DFT results

Crystal, Symmetry, Theory, Bulk modulus [GPa]
SrCaPtAu, Amm2, r²SCAN, 55